First-principles data

1. SiGe (F-43m) with S on 1.56% of the Si sites (3.7×10²⁰ cm⁻³), ordered alloy, periodic array of neutral dopants, at the undoped r2SCAN lattice, a competing form, site symmetry 3m: r2SCAN (remark: not checked against measurements) energy above the ground-state defect configuration with -43m site symmetry 0.21 eV, mean nearest-neighbour distance of sulfur 2.580 Å, min. NN distance of S 2.383 Å, longest bond distance from S to its first coordination shell 3.170 Å, displacement Δr of S relative to the host lattice site 0.98 Å